{"compound": "PtNiSr3O6", "space_group": "R-3c", "method": "GGA-PBEsol", "volume [Å³ per atom]": 13.2}
{"compound": "Sn3Al2Pd3", "space_group": "R-3m", "method": "GGA-PBEsol", "volume [Å³ per atom]": 18.2}